Calculated properties

crystal & space group & system & method & remark & result \\
\hline
additional nickel atom in the amorphous HfSiO$_{4}$ matrix & - & charge state 0, ground-state site in each structural model, averaged over models & DD-PBE0 on r²SCAN geometries & not checked against measurements; a learned potential made the glass & E$_{sol}$ (ref. free Ni atom) -1.28 eV \\
amorphous InGaZnO_x (In/Ga/Zn molar ratio 1/4/1) & - & In atom (bonded to 6 O; 2.84 Å from the defect) at interstitial H (charge +1; as a hydroxyl; nearest metals Zn at 2.4 Å, Ga at 2.5 Å, Ga at 2.5 Å, In at 2.7 Å and In at 2.8 Å) & r²SCAN & not checked against measurements; a learned potential made the glass; without the cell's charged background, about 0.2 eV higher per unit of positive charge; with the core hole its sign may differ & In 1s XPS binding energy shift (initial-state approximation) referenced to the mean of all In sites in the defect-free film 0.05 eV; initial-state In 1s core-level shift (CLS) from the same atom's binding energy in the pristine structure 0.35 eV \\
Ge vacancy near the SiO$_{2}$/strained Si$_{0.75}$Ge$_{0.25}$(110) interface (in-plane lattice parameter of Si) & - & 4.6-Å depth into Si$_{0.75}$Ge$_{0.25}$ relative to interface 2, bonded to 4 Si atoms & TASK & one site in one model; a metastable level in HSE06; the defect moves or rebonds away from this site; a nearby site is lower; a lower state of another sort isn't counted; the same calculation in HSE06 missed its lab check & (+1/0) charge transition level above the VBM of Si$_{0.75}$Ge$_{0.25}$ 0.23 eV \\
gallium arsenide (GaAs) & - & Vac$_\text{Ga}$-Si$_\text{As}$, lowest-energy structure taken separately for each charge & HSE06 & the pair may not be bound & minimum eigenvalue of the elastic dipole tensor P(q = -3), electron chemical potential at the VBM (positive for a defect that expands the host) -9.9 eV; middle eigenvalue of the elastic dipole tensor, charge state -3, E$_{F}$ at the valence band maximum (positive for lattice expansion) -3.9 eV; highest principal component of the elastic dipole tensor, P$_{max}$ (charge state -3, Fermi level at the valence band maximum, positive for expansion of the host) -3.9 eV \\
amorphous Ga$_{2}$O$_{3}$ & - & Ga atom (bonded to 4 O at 1.81 to 1.88 Å), defect-free quenched configuration #6 & r²SCAN with semicore states & such values missed their lab check; a learned potential made the glass & quadrupole interaction constant C_Q of the ⁷¹Ga nucleus 14.8 MHz \\
polar o-HfO$_{2}$ with 6.25% of the cations replaced by Sc and 1.56% of the O sites left vacant as compensation & - & (111) film under -1% biaxial strain, one quasirandom Hf$_{30}$Sc$_{2}$O$_{63}$ supercell, lowest of the unconstrained polarization-reversal paths found, 32 f.u. reversed & LDA & not checked against measurements & ferroelectric switching barrier 34.1 meV per formula unit \\
amorphous Si2N2O & - & reaction Si-O + H2S → Si-SH + H-O of one molecule with one Si-O bond, at one 1.63 Å bond picked for a low transition state and for a low product, with the attacked Si bonded to 3 O and 1 N, and the leaving O to 2 Si at an angle of 120° to the bond & transition-state theory on r²SCAN+rVV10 & not checked against measurements; a learned potential made the glass; the attacked bond doesn't fully break; no tunnelling or back reaction & log10 of the pre-exponential factor in s⁻¹ at 25 °C, including the zero-point contribution 13.9; log10 of the reaction rate constant k in s⁻¹ at 400 °C, starting from the molecular precursor state beside the bond 8.9; log₁₀ of the pseudo-first-order rate constant per bond in s⁻¹, in equilibrium with gas at 1 bar and 400 °C -0.3; log10 of the pre-exponential factor in s⁻¹ at 400 °C, including the zero-point contribution 13.2; log10 of the reaction rate constant k in s⁻¹ at 900 °C, starting from the molecular precursor state beside the bond 10.5; log₁₀ of the pseudo-first-order rate constant per bond in s⁻¹, in equilibrium with gas at 1 bar and 900 °C 2.0 \\
vanadium carbide (VC) & Fm$\bar{3}$m, No. 225 & oxygen trapped by the carbon vacancy, O coordinated by 6 V & r²SCAN & not checked against measurements; run without spin, though r2SCAN would give the crystal moments & binding energy of interstitial oxygen to the vacancy excluding ZPE (positive for attraction) 3.07 eV; interstitial O–vacancy binding energy including zero-point energy (positive = attractive) 3.07 eV \\
Ge(111), with one H on each top Ge atom & - & etch step (*Ge)Si(OH)3 + HF(g) + H2O(g) → *GeH + H2O(g) + SiF(OH)3(g) (HF breaking the last Si-Ge back bond, with H2O as the proton's relay), 1.25 nm² cell & transition-state theory on HSE06-D3(BJ)//r²SCAN+rVV10 with a ωB97M-V cluster correction & r2SCAN+rVV10 missed its lab check on barriers & log10 of the elementary-step rate constant in s⁻¹ from the adsorbed state at T = 25 °C -7.7; log10 of the elementary-step rate constant in s⁻¹ from the adsorbed state at T = 250 °C 0.2; log10 of the elementary-step rate constant in s⁻¹ from the adsorbed state at T = 600 °C 4.3 \\
reaction Rh(C2H4)2(Cp)* + H* → Rh(C2H4)2* + CpH* on Rh(100) & - & - & r²SCAN+rVV10//rev-vdW-DF2 & the same calculation in rev-vdW-DF2 missed its lab check; an adsorbate's ring lies on the surface, and has nearly left its metal; the path may rise further; the barrier may be far too high, as the path may not begin at the reactant's lowest pose; only an estimate, as no saddle converged & energy barrier measured from the isolated adsorbed reactants 1.08 eV \\
the aqueous cleavage of the Si-O bond of Si(CH3)(OH)2-OSi(OH)3 (a cluster model of a low-k organosilicate) by two HF & - & 3 further explicit waters, etchant at 1 mol/L, its parts already together, associative path & ωB97M-V/C-PCM//B3LYP-D4 & this method missed its lab check; the change with temperature is unreliable & log10 k (Eyring, per bond, k in s⁻¹, 80 °C, 1 M preassociated etchant) 0.5 \\
substitutional S at a site 0.7 Å below the Mo(111) surface & - & relaxed S position: off-site & r²SCAN+rVV10 on rescaled rev-vdW-DF2 geometries & the same calculation in rev-vdW-DF2 missed its lab check on pure metals & formation energy of substitutional S on the Mo site relative to H$_{2}$S(g) − H$_{2}$(g) and Mo(s) -1.49 eV; ΔE$_{seg}$ (this site minus the equivalent site at 5.2 Å depth) -3.18 eV \\
amorphous In-Ga oxide (In:Ga = 3:1) & - & O atom (bonded to 3 In and 1 Ga; 2.45 Å from the defect) at an O vacancy (charge +2; the missing O was bonded to 2 In and 2 Ga; nearest metals Ga at 2.0 Å, Ga at 2.1 Å, In at 2.6 Å, In at 2.7 Å and In at 3.6 Å) & r²SCAN & not checked against measurements; a learned potential made the glass; without the cell's charged background, about 0.2 eV higher per unit of positive charge; with the core hole its sign may differ & O 1s XPS binding energy shift (initial-state approximation) referenced to the mean of all O sites in the defect-free film 0.37 eV; initial-state O 1s core-level shift (CLS) from the same atom's binding energy in the pristine structure 0.37 eV \\
the reaction Ir(cod)(Cp)* → Ir(cod)* + (Cp)* on Ir(100) & - & cod: 1,5-cyclooctadiene & r²SCAN+rVV10//rev-vdW-DF2 & this method puts whole depositions too far uphill & reaction energy relative to isolated adsorbed species, without coadsorbate interactions -4.20 eV \\
near-interface O_i at the GaN(0001)/Al$_{2}$O$_{3}$ interface & - & 3.2 Å into the GaN from interface 1, the Ga face, (0001), of GaN against Al2O3, bonded to 4 Ga at charge +2, bonded to 2 Ga + 1 N at charge 0, Fermi level at the VBM of GaN, against O2 molecules & HISS & one site in one model; includes a wider rearrangement of the stack; the defect moves or rebonds away from this site; not checked against measurements & ΔE$_{f}$, charge state +2 -1.80 eV; ΔE$_{f}$, charge state +1 -0.14 eV \\
beta-Si3N4 & P63/m & Al on Si's site next to C on Si's site, net spin 1 μB at charge -2 and 0 μB at charge -3 & DD-r²SCAN & the pair isn't bound at some charges; such values missed their lab check & structural relaxation energy of the q = -2 state from the atomic positions of the q = -3 state 2.05 eV; Huang–Rhys S of the final charge state -2 after a vertical transition at the geometry of charge state -3 38; ħω_eff, charge state q = -2, along the -2/-3 configuration coordinate 50 meV; structural relaxation energy of the q = -3 state from the atomic positions of the q = -2 state 1.98 eV; Huang–Rhys S of the final charge state -3 after a vertical transition at the geometry of charge state -2 22; ħω_eff, charge state q = -3, along the -2/-3 configuration coordinate 85 meV \\
bilayer of GaSe-type GaInSe2 (Se-In-Ga-Se from the bottom) on ZrSe2 in AbC BccB stacking & - & bottom-up stacking notation, uppercase anions, strained into a commensurate 1×1 cell & rev-vdW-DF2 & not checked against measurements; sensitive to the choice of valence shells & energy relative to AbC AbbA stacking 17.51 meV per unit cell; interlayer spacing d (between the facing atomic planes) 3.126 Å \\
alpha-quartz SiO2 & P3221 & vacancy of Si next to interstitial H, net spin 1 μB at charge -2 and 0 μB at charge -3, in a metastable form at charge -3 & HSE06 & one charge is never the lowest (negative U); an unsure charge correction; one vibration describes it poorly; such values missed their lab check & Huang–Rhys S of the final charge state -2 after a vertical transition at the geometry of charge state -3 27; ħω_eff, charge state q = -2, along the -2/-3 configuration coordinate 42 meV; Huang–Rhys S of the final charge state -3 after a vertical transition at the geometry of charge state -2 100; ħω_eff, charge state q = -3, along the -2/-3 configuration coordinate 22 meV \\
InAl$_{3}$P$_{4}$ & P$\bar{4}$3m, No. 215 & Ta$_\text{i}$, chemically ordered alloy & DD-RSH-CAM & a lower state may be missing; this method missed its lab check on levels & spectral width of the emission at T = 300 K (h⁺ capture, initial q = +1) 0.23 eV \\
Se at the site of a nitrogen dangling bond with two Al neighbours and one Ga neighbour, near a Si$_{3}$N$_{4}$–polar Al$_{0.25}$Ga$_{0.75}$N interface & - & 1.0 Å deep in Al$_{0.25}$Ga$_{0.75}$N, interface 2, N-face (000$\bar{1}$) Al$_{0.25}$Ga$_{0.75}$N/Si$_{3}$N$_{4}$ & r²SCAN & one site in one model; not checked against measurements & passivation reaction energy (negative if exothermic) exchanging atoms with trigonal Se and N2 molecules (Fermi level at mid-gap of Al0.25Ga0.75N) -0.44 eV \\
zirconium (Zr) & P6$_{3}$/mmc, No. 194 & vacancy-mediated migration of manganese, Zr-site substitutional–vacancy pair, vacancy also on the Zr site & r²SCAN & - & μ(Mn) at the transition state 4.10 μ_B; relaxation volume at the saddle point -14.8 Å³; shortest Mn–Zr separation in the transition-state geometry 2.73 Å \\
4H-SiC & P63mc & Cl on C's site next to P on Si's site, 4H polytype, charge 0, Cs symmetry, local vibrational mode: the 2nd highest of 3, mostly of atoms other than the defect's P, in a phonon gap & PBEsol at r²SCAN's lattice & its lab check passed, but had no case like this & harmonic wavenumber ν̃ 660 cm-1 \\
monoclinic ZrO2 & P21/c & Sr on Zr's site next to a vacancy of O, charge +1, spin 1/2, on the O site with 3 Zr at a mean 2.09 Å, about C1 symmetry, nucleus: Sr with 7 O at 2.29 to 3.01 Å, part of the defect, 4.24 Å from the atom with the most spin & DD-PBE0 on HSE06 geometries & this charge is never the stable one; the isotropic part lacks core polarization & a$_{iso}$(⁸⁷Sr) -3.38 MHz; ⁸⁷Sr anisotropic hyperfine coupling b (A∥ = a + 2b) -1.71 MHz \\
a-InGaO (In:Ga = 2:1) & - & O atom (neighbours In at 2.08 Å (which has 5 O), In at 2.15 Å (5 O), In at 2.15 Å (5 O), In at 2.42 Å (6 O)), defect-free quenched configuration #1, spectral broadening 1 eV, measured ZnO peak used as the energy calibration standard & LAK with a full core hole on r²SCAN geometries & such values missed their lab check; a learned potential made the glass & oxygen K-edge XAS onset (0.25 Mb cross-section threshold) 531.71 eV; center of mass of the O K-edge XAS spectrum between 528 and 548 eV 538.27 eV; position of the 1st of 3 absorption peaks at the O K edge 533.5 eV; photon energy of O K-edge absorption peak 2 of 3 538.6 eV; O K-edge absorption peak energy (3rd of 3 peaks) 544.9 eV \\